Calculated properties

- VCo6Ge (vanadium cobalt germanide) in P4/mmm, Si incorporated on the Ge sublattice (Si_Ge), 1/4 substitution: BEEF-vdW (remark: doubtful: it includes the strain energy of another functional's geometry) substitutional energy -0.75 eV
- sulfur(VI) oxide in P2_1/c, Sb incorporated on the S sublattice (Sb_S), Sb doping level: 12.5%: r²SCAN+D3(BJ) total spin moment ms of the cell 1 Bohr magnetons, max. atomic spin moment ms 0.802 Bohr magnetons
- Ti2Nb3N5 (titanium niobium nitride) in C2/m, (010) surface, film 4.3 angstroms in thickness: r²SCAN specific surface energy 1.35 J/m^2
- Pb3Sn2HgTe6 in Pm: r²SCAN (remark: doubtful: the cells may differ in a second way, such as a distortion that only some of them made, so their differences needn't come from the stated change) unit-cell parameter a 7.886 Å, lattice parameter c 11.25 Å
- YHf11In16 in Cmmm: r²SCAN+SOC near-Fermi-level density of states (DOS, window half-width ≈ 0.4 eV) 0.605 states/eV per atom
- (100) barium zinc oxysulfide surface in Pca2_1, film 9.4 angstroms in thickness: HSEsol CBM depth below vacuum 1.81 eV
- CdPb2Se2Te in P-3m1, neutral Cd-on-Pb antisite (Cd_Pb), simulation box of 24 atoms: HSE12 calculated maximum bandgap in the neighbourhood of the Fermi energy 0.948 eV, calculated electronic gap between occupied and empty levels 0.948 eV
- LiNbO2 in P63/mmc, Pt substituting for Li, 1 in 8: PET-MAD-S 1.6 (machine-learned potential) substitutional energy 5.85 eV